Relaxed structures from a DFT study of an extra S atom in amorphous TiN

They can include metastable forms, forms that only their symmetry keeps from distorting, and reference structures, such as a clean host or a free molecule. Many lattices were held, and may come from another functional. Learned potentials proposed many of the starting structures, and made any amorphous part.

A cell of the glass with one added S atom (60 N, 1 S and 60 Ti atoms), relaxed in r2SCAN:
121
Lattice="10.8722 -0.0837 -0.251 -0.084 10.8625 -0.0064 -0.2548 -0.0073 11.0238" pbc="T T T"
N 6.994 6.116 -0.084
N 0.91 8.463 0.141
Ti 5.521 4.777 0.312
Ti 7.371 10.523 0.357
N 0.032 0.635 0.469
N 5.682 0.527 0.591
Ti 10.211 2.514 0.602
Ti 10.349 9.451 0.637
Ti 4.207 1.865 0.725
N 3.587 3.846 0.675
N 9.422 4.46 0.816
N 8.424 1.592 0.867
N 1.517 5.818 0.862
Ti 2.674 9.109 1.105
N 9.374 7.636 1.21
N 2.756 0.328 1.342
N 5.95 3.029 1.31
Ti 5.311 7.727 1.257
Ti 1.823 3.952 1.419
Ti 8.107 6.156 1.64
Ti 7.817 3.385 1.8
Ti 0.277 6.888 1.911
N 4.861 5.894 1.987
Ti 0.955 0.628 2.297
Ti 2.965 6.3 2.534
N 6.912 7.643 2.494
N 1.795 7.948 2.47
Ti 8.507 8.845 2.532
N 4.298 9.103 2.48
N 10.178 10.141 2.486
Ti 6.088 1.221 2.583
N 0.489 2.591 2.625
Ti 4.526 3.897 2.615
N 7.299 10.424 2.603
Ti 8.93 0.813 2.703
Ti 3.704 0.096 3.142
N 4.089 2.03 3.056
Ti 10.043 3.991 3.15
N 2.657 4.442 3.26
N 8.005 5.054 3.289
N 7.615 2.168 3.452
N -0.052 5.856 3.644
Ti 5.945 9.16 3.563
Ti 6.15 6.168 3.683
Ti 2.23 2.586 3.9
N 1.814 10.713 3.962
Ti 2.511 8.668 4.144
N 5.504 0.277 4.429
N 5.458 4.346 4.369
N 3.191 6.791 4.508
Ti 7.315 3.67 4.583
Ti -0.052 9.992 4.603
S 8.884 8.371 4.746
N 9.357 0.512 4.84
Ti 9.199 5.829 4.88
N 0.877 8.261 4.997
Ti 7.365 0.851 5.073
Ti 3.614 4.865 5.114
Ti 1.168 6.313 5.078
N 5.968 7.736 5.069
Ti 4.842 2.355 5.203
N 9.503 3.728 5.199
N 1.326 2.05 5.557
Ti 10.348 2.015 5.774
Ti 2.294 0.204 5.916
Ti 4.287 7.588 5.937
N 3.433 9.345 6.026
N 6.984 2.471 6.17
N 1.998 4.845 6.254
N 10.65 6.276 6.311
Ti 5.028 10.579 6.441
N 7.799 5.755 6.451
Ti 7.36 7.738 6.559
N 0.416 10.397 6.569
N 3.914 1.298 6.662
Ti 9.182 10.273 6.666
N 4.344 4.011 6.797
Ti 0.209 8.323 6.835
N 7.096 10.469 6.761
Ti 2.506 2.902 6.881
Ti 8.342 3.921 7.076
N 9.269 8.373 7.436
Ti 0.554 4.862 7.548
N 9.564 1.268 7.641
Ti 7.565 1.442 7.824
Ti 9.237 6.364 7.756
N 4.07 7.294 7.836
Ti 3.294 5.505 7.878
Ti 3.148 9.006 8.148
Ti 5.283 3.653 8.426
N 9.719 4.376 8.437
Ti 0.984 10.676 8.411
N 6.863 7.698 8.455
N 1.235 8.444 8.514
N 4.836 10.242 8.487
Ti 3.642 1.031 8.619
N 1.804 1.911 8.666
Ti 6.74 9.707 8.669
N 7.218 3.336 8.806
Ti -0.099 2.644 8.885
N 1.632 5.465 9.118
Ti 10.319 8.363 9.264
N 4.583 5.159 9.431
Ti 5.21 7.133 9.508
Ti 9.498 0.369 9.614
N 7.35 0.58 9.551
N 4.604 2.367 9.736
N 9.398 6.581 9.719
N 2.567 10.451 9.699
Ti 2.6 3.567 9.819
Ti 8.11 4.724 10.046
N 8.768 9.466 10.119
Ti -0.021 5.064 10.31
Ti 1.86 7.152 10.277
Ti 7.88 7.697 10.403
Ti 4.463 9.966 10.44
Ti 6.57 2.149 10.51
Ti 1.52 1.066 10.668
N 0.733 3.181 10.727
N 3.567 7.979 10.702
N 6.076 8.806 10.735
